Computed values

[r2SCAN+rVV10] monoclinic Ba8RhN2 (C2/m): formation enthalpy = -0.4 eV atom⁻¹
[DFT-r2SCAN] Co4NiRh2Pt2 (C2/m): formation enthalpy = 0.0 eV atom⁻¹
[r2SCAN+rVV10] monoclinic La6AsP5 (C2/m): formation enthalpy = -1.8 eV atom⁻¹
[DFT-r2SCAN] hexagonal Ta2Mn3Ge (P63/mmc): formation enthalpy = -0.2 eV atom⁻¹
[DFT-r2SCAN] orthorhombic Ba2Ga5Ge (Cmcm): formation enthalpy = -0.5 eV atom⁻¹
[r2SCAN+U] triclinic MgCrV(PO4)2F2 (P1): formation enthalpy = -2.7 eV atom⁻¹
[DFT-r2SCAN] orthorhombic ordered Sr1.5Ca1.5Zn2 (Amm2): formation enthalpy = -0.2 eV atom⁻¹
[DFT-r2SCAN] CuAu2F6 (C2/c): formation enthalpy = -1.2 eV atom⁻¹